Computed values

According to r2SCAN+rVV10, hexafluoroacetylacetone (enol) adsorbed on amorphous InGaZnO4 with 6.9 OH per nm² (molecularly adsorbed at 0.86 per nm²) (remark: not checked against measurements; one small patch, and a learned potential made the glass; the surface is metastable, as it has a lower form; at best metastable, as a reacted form is lower in r2SCAN+rVV10; a bond of the surface opens) has an adsorption energy (negative if bound) of -1.36 eV.